crystal & symmetry & system & method & remark & formation energy per atom [eV atom⁻¹] & expt. \\
\hline
L12 Fe3Ga & - & ferromagnetic & r²SCAN & - & -0.13 & - \\
BiSbS3 & C2/m & - & PBE+D3(BJ) & - & -0.38 & - \\
TiGe & P6_3/mmc & initial space group P63/mmc & DFT-LDA & - & -0.17 & - \\
Sb4PO4I & C2/m & - & GGA-PBEsol & - & -0.84 & - \\
Mg5Se2Te3 & R3m & - & GGA-PBE & - & -1.00 & - \\
SiGa & F-43m & - & LDA+SOC & doubtful: it includes the strain energy of another functional's geometry & 0.31 & - \\
AgAl & Fd-3m & - & PET-OMat-S (machine-learned potential) & - & 0.08 & - \\
Ti3CN2 & P-3m1 & - & GGA-PBEsol & - & -1.63 & - \\
SrPbSi2O6 & P4/mmm & - & GGA-PBEsol & doubtful: it includes the strain energy of another functional's geometry & -2.36 & - \\
WTe2 & Pnma & - & WC & doubtful: it includes the strain energy of another functional's geometry & -0.09 & WTe2 (Pmn21): formation enthalpy -38 kJ/mol (single crystal, 298.15 K, fluorine combustion calorimetry) \\
Hf3Ru2CoAs3 & Amm2 & - & GGA-PBEsol & doubtful: it includes the strain energy of another functional's geometry & -0.80 & - \\
Pb2BiTaO6 & P4/mmm & - & DFT-LDA & doubtful: it includes the strain energy of another functional's geometry & -1.78 & - \\